{"formula": "Cu9Nb8O24", "sg": "C2/m", "xc": "r²SCAN", "computed band gap [eV]": 0.00}
{"formula": "Pr3Ru2Cu", "sg": "Pnma", "case": "spin-unpolarized", "xc": "r²SCAN", "remark": "4f levels left out", "computed band gap [eV]": 0.00}
{"formula": "Al2GeO4", "sg": "Ama2", "xc": "HSE06", "computed band gap [eV]": 5.32}
{"formula": "HfGeO4", "sg": "P1", "xc": "r²SCAN", "computed band gap [eV]": 3.92}
{"formula": "Cr11V4O24", "sg": "R3", "xc": "HSE06", "computed band gap [eV]": 2.23}
{"formula": "MgB2C2", "sg": "Pbcn", "xc": "HSE06", "computed band gap [eV]": 1.71}
{"formula": "Cs8Co3FeW3ReN14", "sg": "P1", "xc": "HSE06", "computed band gap [eV]": 1.33}
{"formula": "Na3MnCr3S8", "sg": "R-3m", "xc": "r²SCAN", "computed band gap [eV]": 0.68}
{"formula": "GdHf6NbO16", "sg": "P1", "xc": "HSE06", "computed band gap [eV]": 4.74}
{"formula": "Ca8Y4Cu3O6N6", "sg": "Immm", "xc": "r²SCAN", "computed band gap [eV]": 0.00}
{"formula": "La3AgSnS7", "sg": "P63", "xc": "HSE06", "computed band gap [eV]": 2.95}
{"formula": "Mg3Be4Te7", "sg": "C2", "xc": "HSE06", "computed band gap [eV]": 2.84}
{"formula": "Li3Zn4GaAl2Si10S10", "sg": "C2/m", "xc": "HSE06", "computed band gap [eV]": 1.18}
{"formula": "BaZnSi", "sg": "P4/nmm", "xc": "r²SCAN", "computed band gap [eV]": 0.00}
{"formula": "In8Ga24BiP31", "sg": "R3m", "xc": "r2SCANh", "computed band gap [eV]": 1.85}
{"formula": "CeCoGa", "sg": "C2/m", "xc": "PBEsol", "computed band gap [eV]": 0.00}